Within HISS, C3S8 [P-1] (at 4.5 GPa) is found to have a computed minimum direct band gap of 2.721 eV.